Calculated properties

VASP (HSE06 on PBE+U geometries) run on Sr–O center in Ga17In19N36 (layer thickness 20 nm) finished: level above the valence edge = 0.3920 eV, barrier to electron capture = 0.233 eV
VASP (HSE06 on PBE+U geometries) run on Be in a 15 nm thick Ga21In15N36 layer finished: level above the valence edge = 0.8785 eV, barrier to electron capture = 0.101 eV, log10 of the SRH lifetime = -9.30 s
VASP (HSE06 on PBE+U geometries) run on Na–O in 25 nm of Al9Ga8In19N36 finished: level above the valence edge = 1.107 eV, barrier to electron capture = 0.0553 eV, log10 of the SRH lifetime = -9.06 s
VASP (PBE+U) run on Al20Ga16N36 with the Na–O pair defect finished: level above the valence edge = 1.393 eV, barrier to hole capture = 0.425 eV, DLTS peak temperature = 669 K